Q: What does r2SCAN give for a Zn atom (bonded to 4 O; 3.57 Å from the defect) at an O vacancy holding one H (charge +1; as H on metal; the missing O was bonded to 2 Ga and 1 Zn; nearest metals Ga at 1.9 Å, Zn at 1.9 Å, Ga at 2.4 Å, Ga at 3.7 Å and Zn at 3.9 Å) in non-crystalline In–Ga–Zn oxide with [In]:[Ga]:[Zn] = 1:3:2 (remark: not checked against measurements; a learned potential made the glass; without the cell's charged background, about 0.2 eV higher per unit of positive charge; with the core hole its sign may differ)?
A: The initial-state ΔBE(Zn 1s) vs. the Zn mean in the defect-free film is 0.01 eV and the Zn 1s binding energy shift in the initial-state approximation, relative to the same atom without the defect is 0.05 eV.

Q: What does RPBE at r²SCAN's lattice give for a C–Al defect pair (C$_\text{Si}$–Al$_\text{Si}$) in alpha-quartz silicon(IV) oxide (#154) (charge 0, C1 symmetry, local vibrational mode: the highest of 2, mainly a stretch of O-C) (remark: its lab check passed, but had no case like this)?
A: The harmonic frequency is 1591 cm-1.